1. rhombohedral Al2BiScO6 [R3]: SG4 volume 10.3 Å^3/atom
2. rhombohedral Au3In2Sb5 [R3m]: HISS volume 30.9 Å^3/atom